Simulation summary

O-vacancy defect near the interface of an amorphous Hf₀.₅Zr₀.₅O₂ film on amorphous SiO₂ (at a depth of 2.7 Å in amorphous Hf₀.₅Zr₀.₅O₂ from interface 1, with 2 Hf and 1 Zr nearest neighbors) was studied in HSE06 (remark: one site in one model; a metastable level; the glass itself may hold the carrier; includes a wider rearrangement of the stack; not converged with the cell's size; this method missed its lab check), where its thermodynamic charge-state transition energy (+1/0) measured from the valence band top of amorphous Hf₀.₅Zr₀.₅O₂ equals 4.32 eV, its (+1/0) charge transition level below the CBM of amorphous Hf₀.₅Zr₀.₅O₂ equals 0.99 eV, its thermodynamic charge-state transition energy (+1/0) measured from the valence band top of amorphous SiO₂ equals 5.06 eV and its (+1/0) charge transition level below the CBM of amorphous SiO₂ equals 2.42 eV.